{"compound": "bare Co(0001)", "system": "ordered monolayer of the alkyne C14H26 (R-C≡CH → RCC* + ½ H2, R = dodecyl), 3.81 molecules per nm², 1 per cell", "method": "r2SCAN+rVV10 on rev-vdW-DF2 geometries", "remark": "this kind of calculation missed its lab check; such changes were mostly too negative", "work function change upon coating [eV]": -1.24}
{"compound": "bare Cu(111)", "system": "ordered monolayer of the sulfonic acid C6H6O3S (R-SO3H → RSO3* + ½ H2, R = phenyl), 4.55 molecules per nm², 2 per cell", "method": "r2SCAN+rVV10 on rev-vdW-DF2 geometries", "remark": "this kind of calculation missed its lab check; such changes were mostly too negative", "work function change upon coating [eV]": -2.33}
{"compound": "bare anatase TiO2(101)", "system": "ordered monolayer of the carboxylic acid C13H26O2 (R-COOH → RCOO* + H*, R = dodecyl, H* on a surface anion), 2.58 molecules per nm², 1 per cell", "method": "optB88-vdW on rev-vdW-DF2 geometries", "remark": "this kind of calculation missed its lab check; such changes were mostly too negative", "ΔΦ (vacuum level shift, no band bending) [eV]": -1.13}
{"compound": "adsorbate-free monoclinic HfO₂(1̄11) surface", "system": "ordered monolayer of the phosphonic acid C8H19O3P (R-PO(OH)2 → RPO3H* + H*, R = octyl, H* on a surface anion), 2.29 molecules/nm², 1 per cell", "method": "r2SCAN+rVV10 on rev-vdW-DF2 geometries", "remark": "this kind of calculation missed its lab check; such changes were mostly too negative; protons moved, so the layer isn't quite the equation's product", "ΔΦ (vacuum level shift, no band bending) [eV]": -1.25}
{"compound": "alpha-phase Al₂O₃ with a clean exposed (0001) plane", "system": "ordered monolayer of the thiol C6HF5S (R-SH → RS* + H*, R = pentafluorophenyl, H* on a surface anion), 2.56 molecules/nm², 1 per cell", "method": "r2SCAN+rVV10 on rev-vdW-DF2 geometries", "remark": "this kind of calculation missed its lab check; such changes were mostly too negative", "ΔΦ (vacuum level shift, no band bending) [eV]": 0.65}
{"compound": "β-Si3N4(0001) with 6.0 OH and 6.0 NH per nm²", "system": "ordered monolayer of the aminosilane C10H17NSi (O-H* + R-SiMe2(NMe2) → O-SiMe2R* + HNMe2, R = phenyl), 2 molecules per nm², 1 per cell", "method": "rev-vdW-DF2", "remark": "this kind of calculation missed its lab check; such changes were mostly too negative", "ΔΦ (vacuum level shift, no band bending) [eV]": -1.11}
{"compound": "bare W(110)", "system": "ordered monolayer of the thiol C12H26S (R-SH → RS* + ½ H2, R = dodecyl), 3.54 molecules per nm², 1 per cell", "method": "r2SCAN+rVV10 on rev-vdW-DF2 geometries", "remark": "this kind of calculation missed its lab check; such changes were mostly too negative", "work function change upon coating [eV]": -1.88}
{"compound": "clean Mo(110)", "system": "ordered monolayer of the alkyne C14H26 (R-C≡CH → RCC* + ½ H2, R = dodecyl), 3.58 molecules/nm², 1 per cell", "method": "BEEF-vdW on rev-vdW-DF2 geometries", "remark": "this kind of calculation missed its lab check; such changes were mostly too negative", "work function change upon coating [eV]": -0.72}
{"compound": "clean Ru(0001)", "system": "ordered monolayer of the amine C4H11N (R-NH2 → RNH2*, R = butyl), 5.29 molecules/nm², 1 per cell", "method": "r2SCAN+rVV10 on rev-vdW-DF2 geometries", "remark": "this kind of calculation missed its lab check; such changes were mostly too negative", "work function change upon coating [eV]": -3.25}
{"compound": "clean Au(111)", "system": "ordered monolayer of the thiol C2H6S (R-SH → RS* + ½ H2, R = ethyl), 4.58 molecules/nm², 1 per cell", "method": "rev-vdW-DF2", "remark": "this kind of calculation missed its lab check; without the metal adatoms that real thiolates bind; such changes were mostly too negative; without the herringbone reconstruction", "work function change upon coating [eV]": -1.48}
{"compound": "adsorbate-free monoclinic ZrO₂(1̄11) surface", "system": "ordered monolayer of the amine C18H39N (R-NH2 → RNH2*, R = octadecyl), 4.51 molecules/nm², 2 per cell", "method": "optB88-vdW on rev-vdW-DF2 geometries", "remark": "this kind of calculation missed its lab check; such changes were mostly too negative", "ΔΦ (vacuum level shift, no band bending) [eV]": -2.46}
{"compound": "clean Cu₂O(111) surface", "system": "ordered monolayer of the carboxylic acid C13H10O2 (R-COOH → RCOO* + H*, R = biphenyl-4-yl, H* on a surface anion), 3.23 molecules/nm², 1 per cell", "method": "optB88-vdW on rev-vdW-DF2 geometries", "remark": "this kind of calculation missed its lab check; such changes were mostly too negative; a non-stoichiometric surface may be more stable; protons moved, so the layer isn't quite the equation's product; includes a rearrangement of the surface", "ΔΦ (vacuum level shift, no band bending) [eV]": -1.57}
{"compound": "adsorbate-free monoclinic WO₃(001) surface", "system": "ordered monolayer of the amine C10H6F17N (R-NH2 → RNH2*, R = 1H,1H,2H,2H-perfluorodecyl), 3.69 molecules/nm², 2 per cell", "method": "r2SCAN+rVV10 on rev-vdW-DF2 geometries", "remark": "this kind of calculation missed its lab check; such changes were mostly too negative", "ΔΦ (vacuum level shift, no band bending) [eV]": -0.61}
{"compound": "clean TiN(100) surface", "system": "ordered monolayer of the amine C18H39N (R-NH2 → RNH2*, R = octadecyl), 3.2 molecules/nm², 2 per cell", "method": "r2SCAN+rVV10 on rev-vdW-DF2 geometries", "remark": "this kind of calculation missed its lab check; such changes were mostly too negative", "work function change upon coating [eV]": -1.59}
{"compound": "(0001)-oriented alpha-quartz SiO₂ substrate with 9.7 geminal surface hydroxyls per nm²", "system": "ordered monolayer of the aminosilane C16H37NSi (O-H* + R-SiMe2(NMe2) → O-SiMe2R* + HNMe2, R = dodecyl), 1.95 molecules/nm², 2 per cell", "method": "r2SCAN+rVV10 on rev-vdW-DF2 geometries", "remark": "this kind of calculation missed its lab check; such changes were mostly too negative", "ΔΦ (vacuum level shift, no band bending) [eV]": -0.88}